Computed values

Pd2 Te3 (R-3c, rhombohedral) was studied in PBEsol+DMFT, where its maximum dynamically screened moment of a d shell in the paramagnetic state equals 0.010 Bohr magnetons and its largest unscreened (instantaneous) d-shell local moment equals 0.775 Bohr magnetons.
The (001) surface of TiGa (I41/amd) (14.4 Å film) was studied in DFT (LDA) (remark: doubtful: it includes the strain energy of another functional's geometry), where its E_surf equals 1.6 J/m2.